Within B3LYP-D4/C-PCM with no outer waters, aqueous [Pb(C2H3O2)(H2O)3]⁺ (roughly square pyramidal, singlet, ligand bound by 2 carboxyl O; ligand, in any protonation state: acetate) is found to have a shortest Pb–O(carboxyl) bond length of 2.439 Å, a Pb–O(ligand carboxyl) bond length (max.) of 2.615 Å, a d_min(Pb–OH2) of 2.581 Å and a longest Pb–OH2 bond length of 2.620 Å.

Within RPBE//rev-vdW-DF2, the reaction Ir(MeCp)* → Ir(cyclo[C(CH2)CHCHCHCH])* + H* on Ir(211) is found to have an energy barrier for the surface reaction from the adsorbed initial state of 0.72 eV.